Simulation summary

Within DFT-PBEsol, In2Ga2N3Sb (space group R3m, rhombohedral) (pressurized to 16 GPa) (remark: doubtful) is found to have a DOS near E_F (about ±0.2 eV) of 0.288 states/eV per atom. RbScF2BrCl (space group I4/mmm, tetragonal) was studied in DFT-HSE06 (remark: doubtful), where its conduction-band effective mass equals 3.17 m0. Rb2Li2ThO4 (space group C2/m, monoclinic) (+2.25% (010) biaxial strain, out-of-plane dimension fixed) was studied in r2SCAN+D3(BJ)-ATM (remark: without LO-TO splitting), where its highest phonon wavenumber at q = 0 (without LO–TO splitting) equals 559 cm-1. Within rVV10, Sn3PtS4Se2Te2 (space group Cm, monoclinic) is found to have a B_0 of 37 GPa. Within PET-OMat-S+D3(BJ) (machine-learned potential), lithium zinc nitride (space group F-43m, cubic) (uniaxial [111] strain of +1%) (remark: without LO-TO splitting) is found to have a highest phonon wavenumber at q = 0 (without LO–TO splitting) of 484 cm-1. MgPd3Au2 (space group P-3m1, trigonal) was studied in DFT-HSE06, where its DOS near E_F (about ±0.2 eV) equals 0.171 states/eV per atom, its Hill-averaged shear modulus G_H equals 36.10 GPa, its polycrystalline Young's modulus (Hill) equals 99.68 GPa, its elastic tensor component C11 equals 223.3 GPa, its elastic tensor component C12 equals 111.8 GPa and its elastic tensor component C13 equals 79.69 GPa. Within TM, AuPd (space group I4_1/amd, tetragonal) is found to have a DOS near E_F (about ±0.2 eV) of 0.739 states/eV per atom. Ga2Al2Te5Se (space group Cm, monoclinic) was studied in HSE06+D3(BJ), where its ΔE_f equals -0.5 eV/atom. Ti2Sn (space group P-62m, hexagonal) was studied in PBEsol+DMFT, where its maximum PM-phase persistent d-shell moment equals 0.305 μB, its instantaneous d-shell moment (maximum over sites) equals 1.704 μB and its effective mass enhancement equals 1.298. Within DFT-r2SCAN, Li2LaBiSeS3 (space group Pm, monoclinic) is found to have a mean Se–neighbor distance (6 nearest neighbors) of 2.934 Å and a mean S–neighbor distance (6 nearest neighbors) of 2.849 Å. Sc6WO12 (space group R-3, rhombohedral) (strained +1.8% in shear between [1-100] and [0001]) was studied in DFT-HSE06, where its mean nearest-neighbour distance equals 1.989 Å, its shortest O–neighbor distance in the first coordination shell equals 1.906 Å and its maximum first-shell O–neighbour separation r_max equals 2.218 Å. ScMnCuPt (space group F-43m, cubic) was studied in PBEsol+DMFT, where its maximum PM-phase persistent d-shell moment equals 3.781 μB and its instantaneous d-shell moment (maximum over sites) equals 3.883 μB. Within mBJ, BiGaO3 (space group Cm) (+2% biaxial strain in the (001) plane, other dimensions held) is found to have a theoretical electronic band gap of 3.7 eV. BaPdInGa (space group R3m) was studied in PET-MAD-S 1.6 (machine-learned potential) (remark: without LO-TO splitting), where its highest phonon wavenumber at q = 0 (without LO–TO splitting) equals 177 cm-1. Within DFT-PBEsol, SnGe3Si6 (space group I-4m2, tetragonal) is found to have a ΔE_f of 0.1 eV/atom. Ti6PdPt (space group Pm-3, cubic) (under biaxial strain of +0.75% in the (110) plane) was studied in DFT-PBEsol (remark: without LO-TO splitting), where its highest phonon wavenumber at q = 0 (without LO–TO splitting) equals 299 cm-1. Within PET-OMat-S (machine-learned potential), Mg3Mn3Se4Te2 (space group P3m1) (on the lattice of Mg3Zn3Se4Te2) is found to have a lowest optical-branch frequency at the BZ center (negative for an imaginary mode) of 18.85 cm-1. Within r2SCAN+SOC, Ga2Al2P3As (space group P3m1, trigonal) is found to have a ΔE_f of -0.6 eV/atom. MgY2Rh (space group P4/mmm, tetragonal) was studied in DFT-r2SCAN, where its electrical resistivity at 300 K equals 23 μΩ-cm. Within DFT-HSE06, ZnCu6Si (space group P-6m2, hexagonal) is found to have a DOS near E_F (about ±0.2 eV) of 0.249 states/eV per atom. chalcopyrite copper gallium telluride (uniaxial [110] strain of +3%) was studied in DFT-PBEsol (remark: without LO-TO splitting), where its highest phonon wavenumber at q = 0 (without LO–TO splitting) equals 204 cm-1. YSc2InN (space group P4/mmm, tetragonal) (uniaxial [110] strain of +1.5%) was studied in DFT-PBEsol, where its volume per atom equals 19 Å3/atom. CdZn3Se2Te2 (space group R3m) was studied in PET-OMat-S (machine-learned potential), where its lowest optical-branch frequency at the BZ center (negative for an imaginary mode) equals 27.70 cm-1. Ag4Al3 (space group Immm, orthorhombic) was studied in PET-MAD-S 1.6 (machine-learned potential) (remark: without LO-TO splitting), where its highest phonon wavenumber at q = 0 (without LO–TO splitting) equals 268 cm-1. Within rSCAN, hexagonal barium bromide is found to have a theoretical smallest direct gap of 4.257 eV. ZrPb (space group Cmcm, orthorhombic) was studied in rev-vdW-DF2, where its volume per atom equals 25 Å3/atom. Within DFT (LDA), HfZrVN2 (space group R3m) is found to have a DOS near E_F (about ±0.2 eV) of 0.449 states/eV per atom. Y3Ir2Cu (space group P4/mmm, tetragonal) was studied in r2SCAN+D3(BJ)-ATM (remark: doubtful), where its DOS near E_F (about ±0.2 eV) equals 0.491 states/eV per atom. CsMgBi (space group P4/nmm, tetragonal) was studied in DFT-r2SCAN, where its volume per atom equals 39 Å3/atom. TiRhCu2 (space group P4/mmm, tetragonal) was studied in PET-MAD-S 1.6 (machine-learned potential) (remark: without LO-TO splitting), where its highest phonon wavenumber at q = 0 (without LO–TO splitting) equals 247 cm-1. Cd2MnI2Cl4 (space group C2/m, monoclinic) was studied in PBEsol+DMFT, where its maximum PM-phase persistent d-shell moment equals 4.871 μB and its instantaneous d-shell moment (maximum over sites) equals 4.884 μB. Within AM05, KAg2Sb (space group Fm-3m, cubic) is found to have an elastic tensor component C44 of 10.09 GPa, a Poisson's ratio (Hill) of 0.399, a polycrystalline longitudinal sound velocity of 2.913 km/s, a transverse acoustic velocity v_T in polycrystalline form of 1.192 km/s and a θ_D from elastic constants of 141.7 K.